Q: What does DFT-PBE give for CsCl-type RuSi [Pm-3m] (at 6 GPa)?
A: The lattice constant a is 2.918 Å, the density is 8.636 g/cm³, the mean distance to the nearest neighbour is 2.527 Å, the shortest distance from Si to its first shell of neighbours is 2.527 Å, the longest distance from Si to its first shell of neighbours is 2.527 Å and the change in volume is -2.228 %.
Experiment gives RuSi (α, CsCl type, Pm-3m) at ambient pressure a = 2.9 Å. Experiment gives RuSi (β, B2, Pm-3m) at ambient pressure a density of 8.5 g/cm³.

Q: What does DFT-PBE give for hexagonal Ti5Sn3 [P63/mcm] (under biaxial strain of -2.4% in the (0001) plane)?
A: The lattice constant a is 7.884 Å, the lattice constant c is 5.507 Å, the density is 6.672 g/cm³, the mean distance to the nearest neighbour is 2.719 Å, the shortest distance from Sn to its first shell of neighbours is 2.708 Å and the longest distance from Sn to its first shell of neighbours is 3.229 Å.
In experiments on unstrained Ti5Sn3 (Mn5Si3 type, P63/mcm), a = 8.049 Å.

Task: estimate the DFT-PBEsol result for monoclinic WMoO6 [P21].
Answer: lattice constant a 3.901 Å, lattice constant b 7.583 Å, lattice constant c 7.398 Å, density 5.702 g/cm³, mean distance to the nearest neighbour 1.777 Å and β of the conventional cell 90.04 °

Q: What does PBE+D3(BJ) give for monoclinic BiAsSb6Se12 [Pm] (under biaxial strain of -1% in the (001) plane)?
A: The lattice constant a is 6.891 Å, the lattice constant b is 3.965 Å, the lattice constant c is 19.01 Å, the density is 6.319 g/cm³, the mean distance to the nearest neighbour is 2.782 Å and the shortest distance from Bi to its first shell of neighbours is 2.882 Å.